- monoclinic PtS₄Se₂Zr₂ (Cm, monoclinic): B3LYP calculated direct band gap 2.022 eV
- rhombohedral Co₂O₆PdRh (R3, rhombohedral), R3 order with 50% unlike pairs: GGA-PBEsol D_calc 7.356 g cm⁻³, mean distance to the closest neighbouring atom 1.930 angstrom, length of lattice vector a 4.952 angstrom, c-axis length 26.99 angstrom
- tetragonal Ba₂IrO₄ (I4/mmm, tetragonal): GGA-PBEsol volume 15.1 Å³/atom
- hexagonal AlNiPd₃Sn (P6̄m2, hexagonal): PET-OMat-S (machine-learned potential) Voigt–Reuss–Hill shear modulus 28.93 GPa, Young's modulus E in the Hill approximation 81.49 GPa, elastic stiffness constant C11 232.1 GPa, elastic stiffness constant C12 149.6 GPa, elastic stiffness constant C13 87.16 GPa, elastic stiffness constant C33 228.4 GPa
- BaTiSe3 (P3m1): GGA-PBEsol Debye temperature ΘD from the average sound velocity 218.6 K
- Ge2S3Se, sheet, on the lattice of Sn2S3Se: HSEsol calculated direct band gap 1.300 eV
- cubic BCo₃Sn (Pm3̄m, cubic), +1.5% shear strain between [001] and [110]: r²SCAN density of states within about 0.2 eV of the Fermi energy 0.681 states/eV per atom, E_strain 0.551 meV per atom, τ_shear 1.046 GPa
- monoclinic P₄TaTi₃ (C2, monoclinic), at 12 GPa: GGA-PBEsol volume 14.2 Å³/atom
- tetragonal Al₄CoGd₂Pb₂ (I4/mmm, tetragonal): GGA-PBEsol heat of formation -0.46 eV atom⁻¹
- CoInGe (P4/nmm): r²SCAN heat of formation -0.03 eV atom⁻¹
- monoclinic AuBiO₂ (C2/m, monoclinic): MGGAC (remark: doubtful) harmonic mean of the directional hole effective masses 1.255 m_0
- tetragonal BrCN (I4mm, tetragonal): r2SCAN+D4 calculated direct band gap 5.527 eV